DFT results

ordered MgS₀.₂₅Se₀.₅Te₀.₂₅ (#160) by HSE06 hybrid DFT => mean atomic volume 27 Å3/atom
CdZn₂SeTe₂ (#3), +2.4% uniaxial strain along [010] by SCAN+rVV10 => mean atomic volume 25 Å3/atom